First-principles data

crystal & symmetry & system & method & remark & result \\
\hline
TaMoTe4 & P-6m2 & - & rev-vdW-DF2 & - & cell volume per atom 26.1 Å3/atom \\
monoclinic Mo₄S₅Se₃ & Pm & biaxially strained by -2.4% in the (001) plane & PBE+D3(BJ) & - & first-shell S bond distance (max.) 2.391 Å; strain along the (001) plane normal 0.935 % \\
trigonal MoSnCdO₆ & P312 & - & r2SCAN & - & heat of formation -1.78 eV per atom \\
trigonal GaInP₂ & P3m1 & fixed InGaAs₂ cell & MACE-MPA-0 (machine-learned potential) & - & lowest q = 0 optical phonon frequency ν_opt (minus sign if imaginary) 72.54 cm^-1 \\
Heusler FeCo2In & Fm-3m & +2% uniaxial strain along [111] & PBE & - & magnetic moment per atom 1.28 μB/atom \\
Hf2Ge & I4/mcm & - & r2SCAN & - & cell volume per atom 19.1 Å3/atom \\
monoclinic CuNa₂F₄ & P2₁/c & under uniaxial strain of +2% in the [010] direction & PBE & doubtful & mh* (harmonic average over directions) 8.420 mₑ \\
ZnSn₃O₄ & - & sheet & PBE & doubtful & electron affinity (EA) 2.48 eV \\